Computed values

1. Mg2Pd4GaSn (R-3m): r2SCAN CIE L* 79, redness (a*) 10, color parameter b* 41, CIELAB chroma 42
2. TlPb2InBr6 (R3): r²SCAN shifted to the HSE06 gap + SOC calculated optical absorption onset relative to Eg 0.25 eV, direct absorption onset at α = 10 μm⁻¹ 3.17 eV, direct contribution to the absorption coefficient at 589 nm 0.00 per μm, ideal solar cell efficiency for a 0.5 μm thick absorber with direct absorption only 10.1 %
3. Li3BaP2 (C2/m): r2SCAN electron occupation of the 5p subshell per barium atom 6.0, mean energy of the filled barium 5p states measured from the valence band edge -13.35 eV, electron occupation of the 3p subshell per phosphorus atom 4.7, mean energy of the filled phosphorus 3p states measured from the valence band edge -1.97 eV
4. PdPt2Cu6 (R-3m): r2SCAN V/N 13 Å^3/atom
5. RaSrF4 (I4_1/amd): r2SCAN hole eff. mass (ab plane) 2.9 m_e
6. Ca2Cu4SnAs3 (P-4m2): r2SCAN electron occupation of the 4s subshell per arsenic atom 1.7, arsenic 4s band centre (filled states only, Fermi level at zero) -11.41 eV, electron occupation of the 4p subshell per arsenic atom 4.3, arsenic 4p band centre (filled states only, Fermi level at zero) -3.59 eV
7. Li2MnZr6Cl15 (I4/mmm): r2SCAN V/N 23 Å^3/atom
8. C7H4EuO5P (Pna2_1): r²SCAN+rVV10 closest H–C contact distance 1.08 Å, closest C–O contact distance 1.26 Å, C–C nearest-neighbor distance 1.38 Å, closest P–O contact distance 1.51 Å, closest Eu–O contact distance 2.29 Å
9. Sc4NbGa3 (I4/mcm): r2SCAN V/N 19 Å^3/atom
10. Fr2PdC2 (P-3m1): r2SCAN C–C nearest-neighbor distance 1.26 Å, closest Pd–C contact distance 2.01 Å, closest Fr–C contact distance 3.40 Å
11. C20H18N4O4 (P-1): r²SCAN+rVV10 electron occupation of the 2p subshell per carbon atom 2.7, mean energy of the filled carbon 2p states measured from the valence band edge -5.31 eV, electron occupation of the 1s subshell per hydrogen atom 0.7, mean energy of the filled hydrogen 1s states measured from the valence band edge -5.70 eV, electron occupation of the 2p subshell per oxygen atom 4.3, mean energy of the filled oxygen 2p states measured from the valence band edge -4.36 eV
12. Ba2NiF6 (Cmce): r²SCAN+U fully spin-polarised energy range at the top of the valence band 0.33 eV, energy of the other spin channel's band edge above the conduction band minimum 2.01 eV